First-principles data

## In6TeS2Se3 in Cm
HSE06+D3(BJ) results
theoretical VBM–CBM gap: 1.3 eV

## Mg₆Pt₅Ag, (001) slab, ~14 Å slab cut parallel to {101} of the tetragonal parent structure, with Zn occupying the outermost Mg sites
HSE results
theoretical VBM–CBM gap: 0.0 eV

## MgHgBeS3 in P3m1
GGA-PBEsol results
theoretical VBM–CBM gap: 1.3 eV

## MgCd2O3 in Cc, (010) surface, 10.4 Å film
r²SCAN+rVV10 results
theoretical VBM–CBM gap: 1.4 eV